[DFT (PBE)] Co₃O₂F₄ [Pmn2₁] (remark: not the ground state): energy of formation = -1.4 eV per atom
[WC] Pb₃Zr₂SnO₉ [Pm]: energy of formation = -2.2 eV per atom